Formula  System  Functional  Remark  Si 2p binding energy shift with respect to the same atom without the defect [eV]
SiO₂ on 4H-SiC(0001) and (000-1) (model 2)  Si atom (bonded to 3 C at 1.88 to 1.89 Å; 0.0 Å from the defect's centre; 0.8 Å into the 4H-SiC from the interface at the Si face (0001) of 4H-SiC) at a Si dangling bond (backed by three C) (charge 0; spin moment 1 μB; 0.8 Å into the 4H-SiC from the interface at the Si face (0001) of 4H-SiC) in a stack  HSE06 ΔSCF  atoms' shifts narrowly missed their lab check; one small model of the interface; the mean of any spin-split line; the frozen core made Si's shifts 12% too large in test molecules  0.04